{"compound": "Rb3WO4F", "space_group": "I4/mcm", "method": "DFT (PBEsol)", "cell volume per atom [A^3/atom]": 20}
{"compound": "Tl2Si4O9", "space_group": "P-3", "method": "r2SCAN meta-GGA", "cell volume per atom [A^3/atom]": 17}